rhombohedral PdPt2Ag (R-3m) by r2SCAN + spin-orbit coupling => magnetic anisotropy energy density -1.38 MJ/m³, MCA energy -0.53 meV per magnetic atom
AlCl3 (C2/m) by r2SCAN+rVV10 => rms displacement of Al along the a axis at 298 K 0.098 angstrom, RMS atomic displacement (Al, b axis, 298 K) 0.096 angstrom, 298 K rms displacement ⟨u_c²⟩^(1/2) of aluminum atoms 0.127 angstrom, rms displacement of Cl along the a axis at 298 K 0.111 angstrom, RMS atomic displacement (Cl, b axis, 298 K) 0.110 angstrom, 298 K rms displacement ⟨u_c²⟩^(1/2) of chlorine atoms 0.129 angstrom
Co2NiIr (I-4m2) by r²SCAN => Vzz at the Ni nucleus 0.26 ×10²¹ V/m², unsigned quadrupole coupling constant (QCC) of Ni 1.00 MHz, highest zero-field quadrupole resonance frequency of the Ni nuclei 0.500 MHz, Vzz at the Ir nucleus -0.48 ×10²¹ V/m², Ir quadrupolar asymmetry parameter ηQ 0.00
monoclinic Ge3SeS2 (P2_1/m), Se self-interstitial by HSE06 (remark: further charges may be stable) => transition level ε(−2/0) measured from the VBM 0.82 eV, transition level ε(−2/0) measured down from the CBM 0.08 eV
rhombohedral NaPb2IrO6 (R3) by r²SCAN => abs(m_spin) on Ir (SOC) 0.37 Bohr magnetons
Y2Cr2Ni15 (R-3m) by r²SCAN => magnetic moment 0.32 μB per atom
tetragonal EuIr4In2Ge4 (I-42m), 193Ir Mössbauer spectrum by r²SCAN => iridium quadrupole splitting Δ -2.44 mm/s, Vzz at the Ir nucleus -15.7 ×10²¹ V/m², Ir quadrupolar asymmetry parameter ηQ 0.18
orthorhombic Co3Ir (Pmm2) by r2SCAN + spin-orbit coupling => magnetic anisotropy energy density 1.86 MJ/m³, MCA energy 0.18 meV per magnetic atom, μ₀H_a 3.1 T
orthorhombic Na3AgO2 (Ibam), Ca replacing Na, Wyckoff 4a (0, 0, 0.25), at the chemical potential limit that most favors the defect by r2SCAN with HSE06 band edges (remark: further charges may be stable) => E_form at the VBM (q = +1) 0.20 eV
monoclinic La6CoPtAu2 (P2_1/c), 197Au Mössbauer spectrum by r²SCAN => gold quadrupole splitting Δ -1.48 mm/s, Vzz at the Au nucleus -12.3 ×10²¹ V/m², Au quadrupolar asymmetry parameter ηQ 0.94
CdIn4P4Se (R3m), holes by r2SCAN + spin-orbit coupling (remark: The undoped crystal's own electrons and holes change the coefficient by 10 μV/K or more up to 10¹⁸ per cm³ at 900 K, and the second set's often at heavier doping and lower temperature too. Those values hang on the gap, and on giving electrons and holes the same relaxation time. r2SCAN usually makes a gap too narrow. HSE06 gives these bands a gap of 1.24 eV) => peak thermoelectric power factor per relaxation time at 900 K 36 ×10¹⁰ W/(m K² s)
UNiSi (Pnma) by r²SCAN => average QTAIM charge of U 1.31 e, average QTAIM charge of Ni -0.66 e, average QTAIM charge of Si -0.66 e
monoclinic CoNi2Pt (Cm) by r²SCAN => Vzz at the Co nucleus 2.23 ×10²¹ V/m², Co quadrupolar asymmetry parameter ηQ 0.27, unsigned quadrupole coupling constant (QCC) of Co 22.7 MHz, highest zero-field quadrupole resonance frequency of the Co nuclei 4.83 MHz, Vzz at the Pt nucleus -7.75 ×10²¹ V/m², Pt quadrupolar asymmetry parameter ηQ 0.39
monoclinic TlMn3O8 (C2/m) by HSE06 => size of the largest magnetic moment inside any manganese atomic sphere 2.95 Bohr magnetons, size of the largest magnetic moment inside any oxygen atomic sphere 0.26 Bohr magnetons
tetragonal Mg2MoO4 (P4_122) by r²SCAN => antiferromagnetic ordering temperature 79 K
triclinic Fe2OsCl8 (P-1) by HSE06 => calculated band gap 1.31 eV
tetragonal KMnP (P4/nmm) by r²SCAN => antiferromagnetic ordering temperature 347 K, speed of the fastest magnons 36 km s⁻¹
monoclinic Cu2HgSiTe3S (Cm) by GW (G0W0 from HSE06) => calculated direct band gap 1.11 eV, calculated band gap including spin-orbit coupling 0.97 eV, calculated smallest same-k valence-to-conduction gap with SOC 1.05 eV
rhombohedral Bi3ScS6 (R-3) by HSE06 + spin-orbit coupling => undoped thermopower S at 900 K with relaxation time inversely proportional to the DOS -334 μV K⁻¹
BaPtBiSb (Cmcm) by r2SCAN+rVV10 => Vzz at the Pt nucleus -5.39 ×10²¹ V/m², Pt quadrupolar asymmetry parameter ηQ 0.69
TaMn2Co3 (Cmmm) by r2SCAN + spin-orbit coupling => μ_orb of Ta (spins ∥ b) 0.003 Bohr magnetons, Ta orbital moment for magnetization along the c axis -0.005 Bohr magnetons
Ag2Rh3O8 (C2/m) by r²SCAN => B 53.3 GPa
hexagonal La3CrIn3Ge2 (P-62m) by r2SCAN + spin-orbit coupling => La orbital moment for magnetization along the c axis -0.005 Bohr magnetons, Cr orbital moment for magnetization along the c axis -0.026 Bohr magnetons
Ba2CrZrO6 (I4/mmm) by r2SCAN + spin-orbit coupling => magnetic anisotropy energy density -0.25 MJ/m³, MCA energy -0.20 meV per magnetic atom
triclinic BaAu(HF2)F4 (P-1) by r²SCAN => unsigned quadrupole coupling constant (QCC) of Au 240 MHz, highest zero-field quadrupole resonance frequency of the Au nuclei 125 MHz
double perovskite Ca2MgWO6, W vacancy, under the most favorable growth conditions for the defect by r2SCAN with HSE06 band edges => formation energy ΔEf with the Fermi level at the center of the bandgap 8.10 eV
Ba2LaMnTe5 (Cmc21) by r2SCAN+rVV10 shifted to the HSE06 gap => direct optical absorption coefficient α at λ = 589 nm 10 per μm
monoclinic Ba2Bi2O5 (P2_1/c), La replacing Ba, under the most favorable growth conditions for the defect by r2SCAN with HSE06 band edges => E_form at the VBM (q = +1) -1.22 eV
trigonal PdPtGe2 (P-3m1) by r²SCAN => Vzz at the Pt nucleus -13.1 ×10²¹ V/m², Pt quadrupolar asymmetry parameter ηQ 0.00
tetragonal Sr4ZnAl (P4/mmm) by r²SCAN => magnetic moment 0.00 μB per atom
trigonal Ce2AgO2S2 (P-3m1) by HSE06 => calculated band gap 0.20 eV
tetragonal CrNiPdPt (I-4m2) by r2SCAN + spin-orbit coupling => magnetic anisotropy energy density 0.11 MJ/m³, MCA energy 0.019 meV per magnetic atom